DFT results

| Crystal | Space group | System | Theory | Compression modulus [GPa] |
|---|---|---|---|---|
| Hg2Zn2Se2TeS | No. 156 | 1 + 1 superlattice | PBEsol | 54 |
| TaInSeS | Pmc21 | 2 + 2 superlattice | MACE-MPA-0 (machine-learned potential) | 47 |
| MgCdZn2O4 | No. 156 | 1 + 1 superlattice | SevenNet-0 (machine-learned potential) | 114 |
| Ga2Al2Se3S3 | No. 1 | 1 + 1 superlattice | PET-OMat-S (machine-learned potential) | 29 |